First-principles data

| compound | system | functional | remark | result |
|---|---|---|---|---|
| Si(100)-(2×1), with one F on each dimer atom | I atom (in H2ISi; bonded to Si) of reacted SiH2I2 (split into FH2ISi (with F from the slab, with no bond to the surface) and I (on Si)), coverage 0.85 per nm² | r2SCAN ΔSCF on r2SCAN+rVV10 geometries | its lab check passed, but had no case like this; other products may be lower | E_B(I 3d5/2) (adsorbate-free surface E_vac = 0, calibrated to one experimental line) 626.01 eV |
| clean Cu(100) | I atom (bonded to 4 Cu of the surface; one of 2 alike) of reacted SiH2I2 (split into SiH2 (on Cu) and 2 × I (on Cu)), coverage 0.99 × 10¹⁴ cm⁻² | PBEsol ΔSCF on r2SCAN+rVV10 geometries | its lab check passed, but had no case like this; other products may be lower | I 3d5/2 core-level binding energy relative to E_F (calibrated against one experimental peak) 619.65 eV |
| Si₀.₅Ge₀.₅(100) with OH and H coadsorbed at the Si and Ge sites, respectively, of every dimer, on alternate sides of the row | I atom (in H2ISi; bonded to Si; accepting an H bond from O) of reacted SiH2I2 (split into H2ISi (on Ge) and I (on Si)), coverage 0.82 × 10¹⁴ cm⁻² | r2SCAN ΔSCF on r2SCAN+rVV10 geometries | its lab check passed, but had no case like this; one random arrangement of the alloy; other products may be lower | E_B(I 3d5/2) (adsorbate-free surface E_vac = 0, calibrated to one experimental line) 624.73 eV |
| bare Rh(111) | I atom (in I3Ti; bonded to Ti, and to 3 Rh of the surface; one of 2 alike) of reacted TiI4 (split into I3Ti (on Rh) and I (on Rh)), coverage 1.01 per nm² | PBEsol ΔSCF on r2SCAN+rVV10 geometries | its lab check passed, but had no case like this; other products may be lower | I 3d5/2 core-level binding energy relative to E_F (calibrated against one experimental peak) 619.87 eV |
| hydroxylated (0001) slab of wurtzite ZnO (bridging OH: 5.6 nm⁻²) | I atom (bonded to Si; accepting an H bond from O) of intact adsorbed SiH2I2, coverage 0.92 × 10¹⁴ cm⁻² | PBEsol ΔSCF on r2SCAN+rVV10 geometries | its lab check passed, but had no case like this; the slab has an unscreened polarization field; the slab's own field lowers the top's lines by roughly 0.2 eV against the substrate's; at best metastable, as a reacted form is lower; a bond of the surface opens | E_B(I 3d5/2) (adsorbate-free surface E_vac = 0, calibrated to one experimental line) 621.92 eV |